DFT results

crystal & symmetry & case & theory & result & experiment \\
\hline
MoO(PO$_{4}$) & No. 85 & - & DFT-r2SCAN & bulk modulus K 53 GPa & - \\
Ra2Hf6N9 & P21/c & (100) surface & DFT-r2SCAN & work function Φ 2.66 eV & - \\
Ca2Pd7Al & P4/mmm & (001) surface & DFT-r2SCAN & γ$_{surf}$ 1.19 J m⁻² & - \\
PbSnF$_{4}$ & No. 123 & - & DD-RSH-CAM with spin-orbit coupling & calculated energy band gap 5.39 eV & PbSnF4 (fluorite, Fm-3m): band gap = 3.5 eV (quenched to room temperature) \\
Mo$_{16}$Ru$_{19}$Ir$_{18}$Zn$_{27}$ (100) surface & No. 38 & - & RPBE & energy of carbon adsorption with the revised Perdew–Burke–Ernzerhof (RPBE) functional 2.82 eV & - \\
Al$_{3}$VO$_{6}$ (011) surface & No. 2 & - & r2SCAN+U & γ$_{surf}$ 1.73 J m⁻² & - \\
Li53N18H & P3m1 & (11-20) surface & DFT-r2SCAN & γ$_{surf}$ 1.01 J m⁻² & - \\
Pb$_{3}$Ru$_{3}$O$_{10}$ & No. 164 & - & DFT-r2SCAN & mean atomic volume 12.8 Å³ per atom & - \\